DFT results

crystal, symmetry, case, method, result, observed
Ni2BiTe, "P-6m2, no. 187", -, r2SCAN meta-GGA, magnetic moment 0.0 μB per atom, -
Hf2Zr4SiBr12, "P-1, no. 2", -, r2SCAN+rVV10, volume 27 Å³ per atom, -
SnP2N4, "Pna21, no. 33", -, r2SCAN+rVV10, magnetic moment 0.0 μB per atom, -
Ti3Pd2C2(0001) surface, "R-3m, no. 166", -, r2SCAN meta-GGA, work function 4.1 eV, -
W7Te12S14, "P3, no. 143", -, r2SCAN meta-GGA, density 6.17 g/cm³; energy above competing phases 41 meV/atom; cohesive energy 4.30 eV/atom, -
Na2Ba2(O2)3, "P21/c, no. 14", -, r2SCAN meta-GGA, depth of the self-trapped hole's level 2.60 eV; hole self-trapping energy 1.15 eV, -
Ni4CuGa3, Cmmm, -, r2SCAN meta-GGA, shear modulus 65 GPa; Young's modulus 174 GPa, -
1T-niobium ditelluride, -, -, r2SCAN+rVV10, density 7.09 g/cm³; energy above competing phases 33 meV/atom; cohesive energy 4.44 eV/atom; states at Fermi level 0.57 per eV per atom, NbTe2 (C2/m): density 7.6 g/cm³
MnAl2Ge, "P4/nmm, no. 129", -, r2SCAN meta-GGA, calculated band gap 0.0 eV, -
copper germanide, "Pm-3m, no. 221", -, r2SCAN meta-GGA, shear modulus 50 GPa; Young's modulus 134 GPa, -
Al3HS4, "C2, no. 5", Be substituting for Al, "the study of a defect (r2SCAN, against HSE06's band edges)", dopant's formation energy in mid-gap 1.66 eV, -
Ni2Cu2Zn3Ge, "Pmmn, no. 59", -, r2SCAN+rVV10, bulk modulus 156 GPa, -